SiS2 (space group Pna21)
functional: HSE06 hybrid DFT
calculated Eg (direct): 4.25 eV

YBiO₄ (space group #13)
functional: HSE06 hybrid DFT
calculated Eg (direct): 2.21 eV

Rb₃KGa₄O₈ (space group #19)
functional: HSE06 hybrid DFT
calculated band gap: 4.95 eV

MgTi(BO3)2 (space group R-3), temperature: 300
functional: r2SCAN meta-GGA
phonon thermal conductivity along the c axis at 300 K from r2SCAN Boltzmann transport calculations: 9.71 W/(m·K)

Tl₂MgNiAl₁₀F₃₆ (010) (space group #2)
functional: r2SCAN meta-GGA
remark: may be polar
surface energy σ: 0.85 J/m2

TaNb₆Al (100) (space group #139)
functional: r2SCAN meta-GGA
surface energy σ: 2.44 J/m2

samarium tantalate (SmTaO₄) (space group #15)
functional: HSE06 hybrid DFT
remark: 4f levels left out
calculated band gap: 5.71 eV
measured: optical gap 3.68 eV (diffuse reflectance)

Zn2SiS4 (space group I-4)
functional: r²SCAN+rVV10
calculated band gap: 3.16 eV